DFT results

HSE06 on r²SCAN+rVV10 geometries predicts that a vacuum-separated ZrO₂ (001) slab containing 6 cation layers and constructed from the monoclinic structure (space group P21/c) (27 Å² surface cell, 1 HCl added to each of the top and bottom faces) (remark: not checked against measurements; sensitive to the arrangement of H) has a magnitude of the difference between its faces' vacuum levels of 0.04 eV and a change in ionisation energy from the bare film (from the bulk band edge, mean of both faces) of 0.03 eV. r²SCAN+rVV10 gives a free-standing (001) film of 6 cation layers cut from monoclinic (P21/c) Hf0.5Zr0.5O2 (Hf and Zr in alternate planes, with 2 H2O taken up on each face per 27 Å² cell) (remark: not checked against measurements; sensitive to the arrangement of H) a magnitude of the difference between its faces' vacuum levels of 0.25 eV and a change in ionisation energy from the bare film (from the bulk band edge, mean of both faces) of -1.35 eV. r²SCAN on r²SCAN+rVV10 geometries gives a free-standing (101) film of 5 cation layers cut from tetragonal (P42/nmc) HfO2 (indexed on a 3.6 × 3.6 × 5.2 Å cell, with 1 HF taken up on each face per 45 Å² cell) (remark: not checked against measurements; sensitive to the arrangement of H) a magnitude of the difference between its faces' vacuum levels of 0.00 eV. PBEsol on r²SCAN+rVV10 geometries predicts that a free-standing rutile (P42/mnm) TiO₂(101) slab with 6 cation layers (double-sided adsorption, 2 NH₃ per side per (2×1) cell of 50 Å²) (remark: not checked against measurements; sensitive to the arrangement of H) has a magnitude of the difference between its faces' vacuum levels of 0.00 eV. r²SCAN+rVV10 gives a free-standing α-Ga₂O₃(011̄2) thin film (corundum, R3̄c, 8 cation layers) (Miller indices referred to a 5.0 × 5.0 × 13.4 Å cell, 1 H₂O adsorbed per 27 Å² surface cell on each side) (remark: not checked against measurements; sensitive to the arrangement of H) a magnitude of the difference between its faces' vacuum levels of 0.00 eV and a change in ionisation energy from the bare film (from the bulk band edge, mean of both faces) of -0.23 eV. PBEsol on r²SCAN+rVV10 geometries predicts that an isolated Al₂O₃(100) slab of 6 cation layers built from the θ phase (C2/m) (Miller indices referred to a 11.8 × 2.9 × 5.6 Å cell, 2×1 surface cell, 3 H₂O adsorbed per 33 Å² cell on each surface) (remark: not checked against measurements; some molecules are loosely bound and turn easily; sensitive to the arrangement of H) has a magnitude of the difference between its faces' vacuum levels of 0.00 eV. PBEsol on r²SCAN+rVV10 geometries gives free-standing rs-MgO(110) (bulk space group Fm-3m, thickness of 10 cation layers) (double-sided adsorption, 1 H₂O per side per (2×2) cell of 50 Å²) (remark: not checked against measurements; sensitive to the arrangement of H) a magnitude of the difference between its faces' vacuum levels of 0.01 eV.